At the PBE0-D3(BJ) level, the gas-phase reaction ZnH(OtBu) → Zn(OtBu) + H shows a Zn-H bond distance to the departing ligand in the reactant complex of 1.497 Å, a total Wiberg-Mayer bond order to the dissociating ligand of 0.67, an inverse compliance constant of the breaking bond of 242 N/m, a Bader charge of the leaving ligand in the reactant of -0.30 e and an electronic bond dissociation energy without fragment relaxation of 341 kJ/mol.